* NiW2Ta3Si3 (space group #38): r²SCAN with spin-orbit coupling Fermi-surface-averaged spin splitting in r²SCAN 86 meV